{"compound": "wurtzite AlN", "space_group": "P63mc", "system": "C on N's site next to Si on Al's site, charge +1, spin 1/2, about Cs symmetry, nucleus: Al with 4 N at 1.88 to 1.93 Å, 4.81 Å from the atom with the most spin", "method": "PBEsol on HSE06 geometries", "aluminum-27 nuclear quadrupole coupling eQV_zz/h [MHz]": 4.36, "net unpaired spin inside the atomic Voronoi polyhedron [electrons]": 0.007}
{"compound": "α-Al₂O₃", "system": "nearest-neighbor Oᵢ–Ga_Al pair, charge +1, spin 1/2, about C1 symmetry, nucleus: Al with 6 O at 1.80 to 2.03 Å, 2.77 Å from the atom with the most spin", "method": "DD-PBE0 on HSE06 geometries", "aluminum-27 nuclear quadrupole coupling eQV_zz/h [MHz]": 4.80, "net unpaired spin inside the atomic Voronoi polyhedron [electrons]": 0.001}